Calculated properties

Formula & Symmetry & System & Theory & Result & experimental value \\
\hline
ZrTi6N7 & C2/m, No. 12 & biaxial ε_∥ = -1.5%, (001) plane & DFT-PBEsol & a 9.839 Å; cell length b 2.971 Å; cell length c 9.125 Å; density ρ 5.957 g/cm^3; mean NN distance 2.082 Å; shortest bond length from Zr to its first coordination sphere 2.183 Å & - \\
ordered W0.75Mo0.25Si2 & P2/m, No. 10 & +2.4% [001] uniaxial strain & PET-OMat-S (machine-learned potential) & E_strained − E_unstrained 9.044 meV atom⁻¹; uniaxial stress (+ tensile, − compressive) 8.712 GPa & - \\
MnOs4C2P & I4/mcm, No. 140 & - & DFT-PBE & highest spin moment of any atom 2.120 μB & - \\
Fe2CoPd & P4/mmm, No. 123 & biaxial ε_∥ = -1.2%, (001) plane & EAM (force field) & average volume per atom 12.4 Å³/atom & - \\
GeBi2Te4 & R-3m, No. 166 & - & optB88-vdW & computed E_g 0.64 eV & optical gap 0.23 eV (298 K) \\
CsKNO8Br & I-4m2, No. 119 & - & SevenNet-0 (machine-learned potential) & single-crystal elastic constant C44 3.92 GPa & - \\
PbCd6HgSe8 & Pm, No. 6 & - & DFT-PBEsol & computed smallest direct gap 0.741 eV & - \\
ordered MoSe0.5Te1.5 & - & two-dimensional crystal, in-plane uniaxial ε = +0.5%, ⊥ shortest lattice translation & hybrid DFT (HSE06) & computed smallest direct gap 1.750 eV & - \\